DFT (PBEsol) predicts that the titanium molybdenum silicide Ti3MoSi4 (No. 47) (biaxially strained by -3% in the (001) plane) has a V/N of 14 Å3/atom. TPSS predicts that NbW2Al5 intermetallic (No. 123) has a reflectance (589 nm) of 57.40 %, a real refractive index (589 nm) of 4.114, an Im(ñ) at 589 nm of 3.533, a real refractive index (193 nm) of 2.056 and an Im(ñ) at 193 nm of 2.814. SOGGA11 gives the indium selenide In2Se (No. 224) a Poisson's ratio from the Hill-averaged bulk and shear moduli of 0.396, a longitudinal wave velocity of the polycrystalline aggregate of 2.247 km/s, a polycrystalline transverse sound velocity of 0.931 km/s and a Debye temperature from elastic constants of 79.20 K. HISS gives W2MoCo3 intermetallic (No. 25) (remark: doubtful: the k-mesh, or the interpolation on it, may be too coarse) a mean density of states in a window of roughly ±0.2 eV centred on E_F of 0.571 states/eV per atom. rVV10 gives C10HgMn2O10 (No. 2) (biaxially strained by +3% in the (010) plane) (remark: without LO-TO splitting) an ω_max(Γ) of 2047 cm⁻¹. r2SCAN meta-GGA gives W3MoO12 (Pmm2) a maximum distance from W to its first-shell neighbors of 1.901 angstrom. PET-MAD-S 1.6+D3(BJ) (machine-learned potential) predicts that InSCl (No. 160) has a B_0 of 25 GPa. PET-OMat-S (machine-learned potential) predicts that WNi3 (P63/mmc) (+2.4% biaxial strain in the (11-20) plane) has a strain energy E_s of 15.98 meV atom⁻¹ and an avg. in-plane stress (+ = tension) of 8.879 GPa. r2SCAN+rVV10 predicts that ZnAt2 (No. 122) has a harmonic mean of the directional hole effective masses of 0.556 m_e. DFT (PBEsol) predicts that Co7Sn intermetallic (No. 225) (+1.6% strain applied along the [110] axis) has a density ρ of 9.583 g/cm^3, an average nearest-neighbor distance of 2.526 angstrom, a distance from cobalt to the closest atom in its first coordination shell of 2.526 angstrom, a maximum distance from Co to its first-shell neighbors of 2.570 angstrom and a mean transverse strain ε_trans of -0.512 %. PET-OMat-S (machine-learned potential) gives RhCo6Pd intermetallic (No. 187) a B_0 of 145 GPa. DFT (PBEsol) predicts that the europium iron cobalt carbide Eu6FeCoC8 (No. 2) (remark: doubtful) has a V/N of 15 Å3/atom.